When Hf on Al's site next to Hf on Al's site in wurtzite AlN (space group P63mc) (charge 0, spin 1, about Cs symmetry, nucleus: Al with 4 N at 1.85 to 1.90 Å, 3.03 Å from the atom with the most spin) is calculated with DD-PBE0 on HSE06 geometries (remark: the ground state is unsure; the isotropic part lacks core polarization), the ²⁷Al isotropic hyperfine coupling constant is 7.44 MHz and the b(²⁷Al) = (A_∥ − A_iso)/2 is -0.52 MHz.